{"formula": "dissociation of an isolated TiF₄(C₂H₄) molecule into TiF₃(C₂H₄) and F⁻ upon capture of a free electron", "xc": "r2SCAN-D4//ωB97X-D3(BJ)", "remark": "not checked against measurements", "thermochemical threshold Eth(0 K) [eV]": 2.06}